* non-crystalline In–Ga–Zn oxide with [In]:[Ga]:[Zn] = 1:3:6, O atom (bonded to 2 Ga and 1 Zn; 2.90 Å from the defect) at an O vacancy holding two H (charge +2; as one H on metal and a hydroxyl; the missing O was bonded to 2 Ga and 1 Zn; nearest metals Ga at 1.8 Å, Ga at 1.9 Å, Zn at 2.6 Å, Zn at 3.2 Å and Ga at 3.4 Å): HSE06 on r²SCAN geometries (remark: such values missed their lab check; a learned potential made the glass) ¹⁷O QCC (C_Q) 5.18 MHz
* non-crystalline In–Ga–Zn oxide with [In]:[Ga]:[Zn] = 5:1:6, O atom (bonded to 2 In, 1 Ga and 1 Zn; 2.50 Å from the defect) at an O vacancy (charge +2; the missing O was bonded to 3 In and 1 Ga; nearest metals In at 2.4 Å, In at 2.5 Å, Ga at 2.6 Å, In at 2.8 Å and Zn at 3.4 Å): HSE06 on r²SCAN geometries (remark: such values missed their lab check; a learned potential made the glass) ¹⁷O QCC (C_Q) 2.78 MHz
* Ga2O3 with an amorphous structure, O atom (bonded to 3 Ga; 2.88 Å from the defect) at interstitial H (charge -1; as a hydroxyl; nearest metals Ga at 2.5 Å, Ga at 2.6 Å, Ga at 2.9 Å, Ga at 3.2 Å and Ga at 3.2 Å): r2SCAN (remark: such values missed their lab check; a learned potential made the glass; it may ionize in a larger cell; metals trap two of the electrons) ¹⁷O QCC (C_Q) 5.00 MHz, electric field gradient asymmetry parameter 0.23
* amorphous In-Ga-Zn oxide (In:Ga:Zn = 4:1:1), O atom (bonded to 3 In and 1 Zn; 3.57 Å from the defect) at an O vacancy (charge 0; the missing O was bonded to 2 In and 1 Ga; nearest metals Ga at 1.6 Å, In at 1.8 Å, In at 2.5 Å, In at 3.3 Å and In at 3.5 Å): LAK on r²SCAN geometries (remark: such values missed their lab check; a learned potential made the glass) ¹⁷O QCC (C_Q) 0.95 MHz